{"formula": "In2Au2Sn", "sg": "P-3m1", "case": "Ga substituting for Au, 1 in 12", "xc": "r2SCAN+SOC", "remark": "doubtful: it includes the strain energy of another functional's geometry", "ΔE_sub [eV]": 0.47}
{"formula": "MgIn2Se4 (magnesium indium selenide)", "sg": "I-4", "case": "iodine substitutional on selenium (ISe), 1 in every 20 substituted", "xc": "PET-OMat-S (machine-learned potential)", "ΔE_sub [eV]": 0.33}
{"formula": "B2 PdAl", "sg": "Pm-3m", "case": "Cu substituting for Al, 1 in 16", "xc": "DFT-PBEsol", "remark": "doubtful", "ΔE_sub [eV]": 0.84}
{"formula": "Zr-Zn compound ZrZn3", "sg": "P63/mmc", "case": "niobium substitutional on zirconium (NbZr), 1 in every 6 substituted", "xc": "DFT-r2SCAN", "ΔE_sub [eV]": 0.94}
{"formula": "zircon LuVO4", "case": "sulfur substitutional on oxygen (S_O), 1 in every 24 substituted", "xc": "DFT-r2SCAN", "ΔE_sub [eV]": 4.06}
{"formula": "HgP2", "sg": "P43212", "case": "Te substituting for P (next to 2 P), 1 in 32", "xc": "DFT-PBEsol", "ΔE_sub [eV]": 1.20}
{"formula": "Mg2Ga", "sg": "P-62m", "case": "Li substituting for Mg (next to 6 Ga and 6 Mg), 1 in 24", "xc": "r2SCAN-L", "ΔE_sub [eV]": -0.46}
{"formula": "4Hb-TaSe2", "case": "iron substitutional on tantalum (FeTa) (site 2 of 2), 1 in every 12 substituted", "xc": "DFT-HSE06", "remark": "doubtful: it includes the strain energy of another functional's geometry", "ΔE_sub [eV]": 2.84}
{"formula": "LiAuC2 (lithium gold carbide)", "sg": "P-6m2", "case": "silver substitutional on gold (AgAu), 1 in every 12 substituted", "xc": "DFT-HSE06", "remark": "doubtful: it includes the strain energy of another functional's geometry", "ΔE_sub [eV]": 0.57}
{"formula": "Ti2Ni-type Hf2Rh", "case": "tantalum substitutional on hafnium (TaHf) (6-fold site), 1 in every 16 substituted", "xc": "DFT-HSE06", "ΔE_sub [eV]": 0.54}
{"formula": "Hf-Zr-Fe-Bi compound Hf3Zr3FeBi2", "sg": "P31m", "case": "scandium substitutional on zirconium (ScZr), 1 in every 9 substituted", "xc": "DFT-PBEsol", "ΔE_sub [eV]": -0.18}
{"formula": "wurtzite-derived Mg2PN3", "case": "iridium substitutional on magnesium (IrMg), 1 in every 12 substituted", "xc": "r2SCAN+rVV10", "ΔE_sub [eV]": 5.75}